DFT results

1. NaMgSb (P4/nmm, no. 129), temperature: 300: derived from AMSET without the carriers' screening of phonons (r2SCAN's bands fitted to HSE06's, with spin-orbit coupling), and from the phonons' Boltzmann equation (r2SCAN+rVV10) peak p-type ZT at 900 K with the lattice thermal conductivity scaled from 300 K 1.01
2. Ba3Al2Bi4 (C2/c), temperature: 300: derived from AMSET without the carriers' screening of phonons (r2SCAN's bands fitted to HSE06's, with spin-orbit coupling), and from the phonons' Boltzmann equation (r2SCAN) peak p-type ZT at 900 K with the lattice thermal conductivity scaled from 300 K 0.78
3. YAgTe2 (P3m1, no. 156), temperature: 300: derived from AMSET without the carriers' screening of phonons (r2SCAN's bands fitted to HSE06's, with spin-orbit coupling), and from the phonons' Boltzmann equation (r2SCAN) peak p-type ZT at 900 K with the lattice thermal conductivity scaled from 300 K 1.55
4. LiTiCoSi (F-43m, no. 216), temperature: 300: derived from AMSET without the carriers' screening of phonons (r2SCAN's bands fitted to HSE06's, with spin-orbit coupling), and from the phonons' Boltzmann equation (r2SCAN) peak p-type ZT at 900 K with the lattice thermal conductivity scaled from 300 K 0.61
5. Pt3SeS2 (P4_2/mmc, no. 131), temperature: 300: derived from AMSET without the carriers' screening of phonons (r2SCAN's bands fitted to HSE06's, with spin-orbit coupling), and from the phonons' Boltzmann equation (r2SCAN) peak p-type ZT at 900 K with the lattice thermal conductivity scaled from 300 K 0.42
6. Zr7I6Br8 (R3, no. 146), temperature: 300: derived from AMSET without the carriers' screening of phonons (r2SCAN's bands fitted to HSE06's, with spin-orbit coupling), and from the phonons' Boltzmann equation (r2SCAN+rVV10) peak p-type ZT at 900 K with the lattice thermal conductivity scaled from 300 K 0.96
7. cubic barium tin oxide: derived from AMSET without the carriers' screening of phonons (r2SCAN's bands fitted to HSE06's, with spin-orbit coupling), and from the phonons' Boltzmann equation (r2SCAN) peak p-type ZT at 900 K with the lattice thermal conductivity scaled from 300 K 0.21
8. La3Ag3Bi4 (I-43d, no. 220), temperature: 300: derived from AMSET without the carriers' screening of phonons (r2SCAN's bands fitted to HSE06's, with spin-orbit coupling), and from the phonons' Boltzmann equation (r2SCAN) peak p-type ZT at 900 K with the lattice thermal conductivity scaled from 300 K 2.43
9. ordered Mg0.2Zn0.8O (P3m1, no. 156): derived from AMSET without the carriers' screening of phonons (r2SCAN's bands fitted to HSE06's, with spin-orbit coupling), and from the phonons' Boltzmann equation (r2SCAN) peak p-type ZT at 900 K with the lattice thermal conductivity scaled from 300 K 0.040
10. La3InPo6 (Cmc21), temperature: 300: derived from AMSET without the carriers' screening of phonons (r2SCAN's bands fitted to HSE06's, with spin-orbit coupling), and from the phonons' Boltzmann equation (r2SCAN) peak p-type ZT at 900 K with the lattice thermal conductivity scaled from 300 K 1.16
11. La3Au3BiSb3 (R3c, no. 161), temperature: 300: derived from AMSET without the carriers' screening of phonons (r2SCAN's bands fitted to HSE06's, with spin-orbit coupling), and from the phonons' Boltzmann equation (r2SCAN) peak p-type ZT at 900 K with the lattice thermal conductivity scaled from 300 K 2.89
12. Bi2SeS2 (Pnma, no. 62): derived from AMSET without the carriers' screening of phonons (r2SCAN's bands fitted to HSE06's, with spin-orbit coupling), and from the phonons' Boltzmann equation (r2SCAN+rVV10) peak p-type ZT at 900 K with the lattice thermal conductivity scaled from 300 K 0.6